crystal  symmetry  functional  result
titanium arsenide (TiAs)  P6₃/mmc, #194  GGA-PBEsol  net spin moment 0.00 μB per atom
Bi2Sb2Se3  R-3m  r2SCAN with spin-orbit coupling  Eg (r2SCAN+SOC) 0.17 eV